| Crystal | Symmetry | System | Theory | Remark | Result | experiment |
|---|---|---|---|---|---|---|
| VNbSi2 | R-3m | - | PET-OMat-S (machine-learned potential) | - | G_Hill 48.67 GPa; Young's modulus (Voigt–Reuss–Hill average) 131.9 GPa; C11 226.1 GPa; C12 114.4 GPa; C13 127.6 GPa; C33 183.2 GPa | - |
| Fe3MnPd4 | I4/mmm, tetragonal | - | PET-OMat-S (machine-learned potential) | - | G_Hill 60.46 GPa; Young's modulus (Voigt–Reuss–Hill average) 159.8 GPa; C11 238.5 GPa; C12 64.01 GPa; C13 131.7 GPa; C33 221.3 GPa | - |
| CoNi6Pt | P4/mmm, tetragonal | - | PET-OMat-S (machine-learned potential) | - | G_Hill 90.62 GPa; Young's modulus (Voigt–Reuss–Hill average) 236.6 GPa; C11 277.4 GPa; C12 163.8 GPa; C13 166.0 GPa; C33 279.0 GPa | - |
| TiCo4Al8 | I4/mmm | - | SevenNet-0 (machine-learned potential) | - | G_Hill 51.71 GPa; Young's modulus (Voigt–Reuss–Hill average) 137.2 GPa; C11 237.1 GPa; C12 99.70 GPa; C13 79.91 GPa; C33 200.4 GPa | - |
| HfP2V | Imm2, orthorhombic | - | MACE-MPA-0 (machine-learned potential) | - | G_Hill 89.86 GPa; Young's modulus (Voigt–Reuss–Hill average) 225.0 GPa; νH 0.252; longitudinal wave speed cL in a polycrystal 5.910 km s⁻¹; polycrystalline transverse sound velocity 3.404 km s⁻¹; Debye temperature (elastic) 450.4 K | - |
| AlCu2GaO4 | P-3m1, trigonal | - | BLYP | - | G_Hill 63.67 GPa; Young's modulus (Voigt–Reuss–Hill average) 166.7 GPa; C11 227.7 GPa; C12 71.50 GPa; C13 79.39 GPa | - |
| AlLa5O9 | R3, rhombohedral | - | SevenNet-l3i5+D3(BJ) (machine-learned potential) | - | G_Hill 18.65 GPa; Young's modulus (Voigt–Reuss–Hill average) 52.70 GPa; C11 171.3 GPa; C12 98.74 GPa; C13 70.97 GPa; C33 117.0 GPa | - |
| CdMg3Se6Zn2 | P3m1, trigonal | - | MACE-MPA-0 (machine-learned potential) | - | G_Hill 18.38 GPa; Young's modulus (Voigt–Reuss–Hill average) 48.88 GPa; C11 77.91 GPa; C12 35.63 GPa; C13 29.33 GPa; C33 85.28 GPa | - |
| Lu2Ge2O7 | Fd-3m | on the lattice of Lu2Zr2O7 | MACE-MPA-0 (machine-learned potential) | - | G_Hill 57.23 GPa; Young's modulus (Voigt–Reuss–Hill average) 138.5 GPa; C11 213.0 GPa; C12 12.87 GPa; C44 38.66 GPa; νH 0.210 | - |
| C4Si3Sn | P-43m, cubic | - | PET-MAD-S 1.6 (machine-learned potential) | - | G_Hill 156.7 GPa; Young's modulus (Voigt–Reuss–Hill average) 369.1 GPa; C11 332.7 GPa; C12 120.3 GPa; C44 203.3 GPa; νH 0.178 | - |
| diamond-cubic Ge | Fd-3m | - | GFN1-xTB (tight binding) | - | G_Hill 33.70 GPa; Young's modulus (Voigt–Reuss–Hill average) 87.03 GPa; C11 105.0 GPa; C12 51.67 GPa; C44 39.41 GPa | shear modulus = 54.5 GPa (isotropic aggregate from single-crystal data), Young's modulus = 137.1 GPa (diamond, single crystal, in the (111) plane), C11 = 128.5 GPa (cubic, 298 K), C12 = 47.9 GPa (single crystal, 293 K, ultrasonic), C44 = 67 GPa (single crystal, 293 K, ultrasonic) |
| Al2As7Ga6N | P3m1, trigonal | - | MACE-MPA-0 (machine-learned potential) | - | G_Hill 27.94 GPa; Young's modulus (Voigt–Reuss–Hill average) 74.36 GPa; C11 108.2 GPa; C12 66.06 GPa; C13 42.94 GPa; C33 138.9 GPa | - |
| CdMnS2 | P-3m1, trigonal | - | SevenNet-l3i5 (machine-learned potential) | not the ground state | G_Hill 11.52 GPa; Young's modulus (Voigt–Reuss–Hill average) 32.79 GPa; C11 100.9 GPa; C12 67.28 GPa; C13 47.69 GPa; C33 115.1 GPa | - |
| Hg2SeTe3Zn2 | Cm, monoclinic | - | Stillinger-Weber (force field) | - | G_Hill 17.91 GPa; Young's modulus (Voigt–Reuss–Hill average) 48.17 GPa; νH 0.345; longitudinal wave speed cL in a polycrystal 3.276 km s⁻¹; polycrystalline transverse sound velocity 1.594 km s⁻¹; Debye temperature (elastic) 173.0 K | - |
| CoGe2Pd3Si2 | Pm, monoclinic | - | MACE-MPA-0 (machine-learned potential) | - | G_Hill 54.88 GPa; Young's modulus (Voigt–Reuss–Hill average) 145.3 GPa; νH 0.324; longitudinal wave speed cL in a polycrystal 5.078 km s⁻¹; polycrystalline transverse sound velocity 2.589 km s⁻¹; Debye temperature (elastic) 352.6 K | - |
| cubic antiperovskite Ca3OPb | - | - | DFT-r2SCAN | - | G_Hill 50.06 GPa; Young's modulus (Voigt–Reuss–Hill average) 116.6 GPa; C11 117.3 GPa; C12 28.37 GPa; C44 54.18 GPa | - |
| MgTeO4 | Cmcm | - | DFT-PBEsol | - | G_Hill 32.58 GPa; Young's modulus (Voigt–Reuss–Hill average) 81.87 GPa; νH 0.257; longitudinal wave speed cL in a polycrystal 4.698 km s⁻¹; polycrystalline transverse sound velocity 2.689 km s⁻¹; Debye temperature (elastic) 375.8 K | - |
| K8S3Se | Pm-3m, cubic | - | PET-OMat-S (machine-learned potential) | - | G_Hill 8.49 GPa; Young's modulus (Voigt–Reuss–Hill average) 21.73 GPa; C11 30.46 GPa; C12 9.54 GPa; C44 7.38 GPa; νH 0.281 | - |
| rhombohedral germanium selenide | R3m, rhombohedral | - | DFT-PBE | - | G_Hill 24.22 GPa; Young's modulus (Voigt–Reuss–Hill average) 59.16 GPa; C11 95.69 GPa; C12 23.93 GPa; C13 21.25 GPa | - |
| SnSe (tin selenide) | Fm-3m, cubic | at the lattice parameters of GeSe | DFT-PBE | - | G_Hill 43.09 GPa; Young's modulus (Voigt–Reuss–Hill average) 114.2 GPa; C11 282.2 GPa; C12 22.19 GPa; C44 15.98 GPa; νH 0.325 | unstrained SnSe (α, Pnma): shear modulus = 16 GPa, Young's modulus = 39 GPa, Poisson's ratio = 0.22 |
| Cr3GeO8 | Pmmm, orthorhombic | - | PET-OMat-S (machine-learned potential) | - | G_Hill 81.70 GPa; Young's modulus (Voigt–Reuss–Hill average) 215.7 GPa | - |
| AsBiSe2Te | R3m, rhombohedral | - | PET-OMAD-S+D3(BJ) (machine-learned potential) | - | G_Hill 23.87 GPa; Young's modulus (Voigt–Reuss–Hill average) 62.07 GPa; C11 85.69 GPa; C12 30.23 GPa; C13 43.26 GPa; C33 62.88 GPa | - |
| Al5P4As | I-4 | - | DFT-r2SCAN | - | G_Hill 50.25 GPa; Young's modulus (Voigt–Reuss–Hill average) 126.5 GPa; C11 144.2 GPa; C12 53.60 GPa; C13 64.70 GPa | - |
| β-HgS | F-43m | - | DFT-r2SCAN | - | G_Hill 14.66 GPa; Young's modulus (Voigt–Reuss–Hill average) 40.58 GPa; energy per atom referenced to form 1 in space group P63mc -1.55 meV atom⁻¹; νH 0.384; longitudinal wave speed cL in a polycrystal 3.247 km s⁻¹; polycrystalline transverse sound velocity 1.409 km s⁻¹ | HgS (cinnabar, P3121): longitudinal speed of sound = 2.4 km/s, transverse speed of sound = 1.27 km/s |